DFT results

r2SCAN+rVV10 predicts that Pb₂LaAgS₄ (Cmcm, orthorhombic) has an E_form of -1.10 eV/atom.
r2SCAN+U shifted to the HSE06 gap predicts that LiV₂O₂F₃ (Cc, monoclinic) has a 589 nm index of refraction with vibration direction approximately normal to (100) of 1.67, a b-axis refractive index at 589 nm of 2.08 and a n(589 nm) at 6° from c of 2.46.
r2SCAN+rVV10 predicts that Cs2HF (R-3m) has a me* (∥ ab) of 0.59 mₑ and a me*[001] of 1.2 mₑ.
r2SCAN predicts that Sc₂MgAg₂Au₂In (P-4m2, tetragonal) has an imaginary part of the interband dielectric function at 3 eV of 11 and an imaginary part of the interband dielectric function at 5 eV of 8.8.
r2SCAN predicts that Ca2OTe (P4/nmm) has an average electron effective mass of 0.37 mₑ.
r2SCAN predicts that La₂Au₃Zn₄Al (P-4m2, tetragonal) has a theoretical band gap of 0.00 eV.
r2SCAN predicts that Zr₆ZnIn (P4/mmm, tetragonal) has a shear modulus of 51.2 GPa, an elastic modulus of 131 GPa, a Poisson's ratio ν of 0.28, a density of 7.07 g/cc, a bulk modulus of 98.4 GPa and an elastic anisotropy (universal index) of 0.53.
r2SCAN+rVV10 gives KOsH₂Cl₈ (P-1, triclinic) a mean Os spin moment together with the spin it induces in its surroundings of 3 Bohr magnetons.